DFT results

r2SCAN+rVV10 predicts that YZrSb in I4/mmm has a density of 6.65 g/cm³, an energy above competing phases of 14 meV/atom, a cohesive energy of 5.33 eV/atom and a states at Fermi level of 0.93 per eV per atom.